Computed values

Calculations on CoNiCu (space group P3m1) with PBEsol yield a formation energy per atom of 0.06 eV atom⁻¹.